FePbIn₂Cl₆ (space group R3̄); PBEsol+SOC; net magnetic moment 0.4 μB per atom
bismuth phosphide (space group R3m), under 0.5 GPa; BEEF-vdW; volume 27 Å³ per atom
Fe₉PdPt₂ (space group P4/mmm); PBEsol+DMFT; theoretical band gap 0.0 eV
GaPdRhNi (space group F4̄3m), (001)-plane biaxial strain: +2%; PET-OMat-S (machine-learned potential); energy relative to the unstrained cell 2.630 meV/atom; mean in-plane stress, positive in tension 1.842 GPa
Ga4SnSb2Te (space group Fmm2), +0.8% biaxial strain in the (001) plane; DFT (r2SCAN); lattice constant a 8.796 Å; lattice constant b 26.33 Å; lattice constant c 12.31 Å; density 5.375 g/cm³; mean distance to the nearest neighbour 2.650 Å; shortest distance from Sn to its first shell of neighbours 2.608 Å
Ga₅N₂PAs₂ (space group Imm2); hybrid DFT (HSE06) (remark: doubtful); theoretical band gap 0.3 eV
B2 RuV, under 12 GPa; HISS; density of states within about 0.2 eV of the Fermi level 1.075 states/eV per atom; mean Fermi velocity 4.459 10⁵ m/s
PtSCl₂ (space group P1̄), (100)-plane biaxial strain: +2.4%; rev-vdW-DF2; energy relative to the unstrained cell 1.652 meV/atom; mean in-plane stress, positive in tension 0.612 GPa
InBa₅ (space group P4/mmm), +2% strain applied along the [100] axis; v2-sregTM; density of states within about 0.2 eV of the Fermi level 1.587 states/eV per atom
AlGa₃N₃P (space group R3m); SevenNet-l3i5+D3(BJ) (machine-learned potential); lowest optical phonon at the zone centre (negative if imaginary) 138.8 cm⁻¹
Na2BrI (space group P4/mmm); SevenNet-l3i5 (machine-learned potential); bulk modulus 17 GPa
SrSc2ZrO6 (space group P4/mmm); evGW0@r2SCAN; theoretical smallest direct gap 2.487 eV